crystal  symmetry  functional  remark  result
FeMoF6  Imma  r2SCAN+U  the magnetic order is undecided  maximum local moment m_max 4.09 Bohr magnetons; saturation magnetization 0.15 T; energy gain of the FM state over the most stable alternative spin configuration -55.6 meV per magnetic atom
monoclinic Al1 Cu4 P2  Cm  r2SCAN+rVV10  -  formation energy from the elements -0.2 eV per atom